First-principles data

Formula & System & Functional & Remark & log10 of the rate coefficient in s⁻¹ for crossing the barrier out of the adsorbed state at 100 °C & log10 of the rate coefficient in s⁻¹ for crossing the barrier out of the adsorbed state at 200 °C & log10 of the rate coefficient in s⁻¹ for crossing the barrier out of the adsorbed state at 300 °C & log10 of the rate coefficient in s⁻¹ for crossing the barrier out of the adsorbed state at 400 °C \\
\hline
hydroxylated α-cristobalite SiO₂(101) with 4.9 single silanols per nm² & reaction O-Fe(iPr-amd)* + H2O + H2O → O-Fe(OH)* + HiPr-amd + H2O (co-reactant's ligand exchange; following O-H* + Fe(iPr-amd)2 → O-Fe(iPr-amd)* + HiPr-amd; the grafted Fe is bonded to one O and one OH of the surface; iPr-amd = N,N'-diisopropylacetamidinato), cell cross-section 1.63 nm² parallel to the surface & transition-state theory on ωB97M-V//r²SCAN+rVV10 & r2SCAN+rVV10 missed its lab check on barriers; the products lie above the transition state & 8.8 & 9.4 & 9.8 & 10.1 \\